PBEsol gives ordered CuS0.8Te0.2 in R3m, no. 160 a formation enthalpy of -0.17 eV per atom.
LDA gives KSTl in P3m1, no. 156 a formation enthalpy of -0.78 eV per atom.
r2SCAN gives 2H-AlCuO2 a formation enthalpy of -2.34 eV per atom.
r2SCAN-L predicts that CdMg3O2S2 in C2, no. 5 (remark: doubtful: it includes the strain energy of another functional's geometry) has a formation enthalpy of -1.84 eV per atom.
HSE06 predicts that P4Pd4Zr3 in I-42m, no. 121 has a formation enthalpy of -1.01 eV per atom.
PBEsol gives InS4Tl7 in P3m1, no. 156 (remark: doubtful: it relaxed to a cell whose proportions differ from the given one's by over 8%) a formation enthalpy of -0.31 eV per atom.
SCAN predicts that NaSbSe3 in C2/m, no. 12 (remark: doubtful: it includes the strain energy of another functional's geometry) has a formation enthalpy of -0.44 eV per atom.
LDA gives GaGe2P in I-42d (remark: doubtful: it includes the strain energy of another functional's geometry) a formation enthalpy of -0.04 eV per atom.